{"compound": "Mn1 Sn1 Te4 Tl2", "space_group": "I-42m, no. 121", "method": "MN15-L", "magnetic moment [μ_B/atom]": 0.00}
{"compound": "Fe2Mo", "space_group": "P63/mmc", "system": "+0.75% biaxial strain in the (11-20) plane", "method": "DFT (PBEsol)", "remark": "doubtful", "magnetic moment [μ_B/atom]": 0.41}
{"compound": "K2 Mn1 S2", "space_group": "Ibam, no. 72", "system": "-0.75% [100] uniaxial strain", "method": "DFT (PBEsol)", "magnetic moment [μ_B/atom]": 1.00}
{"compound": "CdNi5", "space_group": "P-62m", "method": "DFT (PBEsol)", "magnetic moment [μ_B/atom]": 0.36}
{"compound": "Fe3 Ni8 Rh1", "space_group": "C2/m, no. 12", "method": "r2SCAN meta-GGA", "magnetic moment [μ_B/atom]": 1.31}
{"compound": "Ga1 Ge5 Mn6 Zr1", "space_group": "P-6m2, no. 187", "method": "DFT (PBEsol)", "magnetic moment [μ_B/atom]": 0.87}
{"compound": "Au6 Hf1 Mn1", "space_group": "C2/m, no. 12", "method": "DFT (PBEsol)", "magnetic moment [μ_B/atom]": 0.53}
{"compound": "Fe2Ni5Pd5", "space_group": "Pmm2", "system": "Pmm2 order with 67% unlike pairs", "method": "r2SCAN meta-GGA", "magnetic moment [μ_B/atom]": 0.99}